Computed values

MACE-MPA-0 (machine-learned potential) run on Sc4Pd3PtSb4 (scandium palladium platinum antimonide) in P-43m, cubic finished: energy of formation = -1.07 eV per atom
DFT (PBE) run on ordered InSnO3I0.5Br0.5 in Fmmm, orthorhombic finished: energy of formation = -0.76 eV per atom